trigonal Sc2Ge2SeS4 (space group P3m1)
functional: PET-OMat-S (machine-learned potential)
remark: doubtful: it includes the strain energy of another functional's geometry
ΔE_mix vs. P-3m1 Sc2Ge2Se5 and P-3m1 Sc2Ge2S5: 16.80 meV atom⁻¹